Simulation summary

## C (Fd-3m, cubic), Ir_{C}, charge 0, spin 1/2, about C3v symmetry, nucleus: Ir with 12 C at 1.84 to 2.58 Å, part of the defect and with the most spin
PBEsol on HSE06 geometries results
remark: transition-metal guests' couplings missed their lab check; the orbital term is left out, and may be large; the isotropic part lacks core polarization
axial ¹⁹³Ir hyperfine coupling b (A∥ = a + 2b): 47.2 MHz

## alpha-Al2O3, Ir_{Al}, charge +1, spin 1/2, about C3 symmetry, nucleus: Ir with 6 O at 1.97 to 1.99 Å, part of the defect and with the most spin
DD-PBE0 on HSE06 geometries results
remark: transition-metal guests' couplings missed their lab check; the orbital term is left out, and may be large; the isotropic part lacks core polarization
axial ¹⁹³Ir hyperfine coupling b (A∥ = a + 2b): 23.0 MHz